First-principles data

When an O atom (bonded to 1 Ga and 2 Zn; 2.49 Å from the defect) at an O vacancy holding two H (charge 0; as two H on metals; the missing O was bonded to 2 In and 2 Zn; nearest metals In at 2.0 Å, Zn at 2.2 Å, In at 2.3 Å, Zn at 2.5 Å and Zn at 3.5 Å) in a-InGaZnO4 at a low density of 5.53 g/cm³ is calculated with HSE06 on r²SCAN geometries (remark: such values missed their lab check; a learned potential made the glass), the NQCC C_Q for ¹⁷O is 5.35 MHz.